r2SCAN on HSE06 geometries gives a Cd substitutional in diamond (carbon) (charge 0, spin 1, about C3v symmetry, nucleus: C with 4 C at 1.51 to 1.55 Å, 2.28 Å from the atom with the most spin, mean of 3 alike) (remark: in a test radical the isotropic part was over 25% off the all-electron value) an isotropic ¹³C hyperfine coupling a of 13.6 MHz and an axial ¹³C hyperfine coupling b (A∥ = a + 2b) of 2.00 MHz.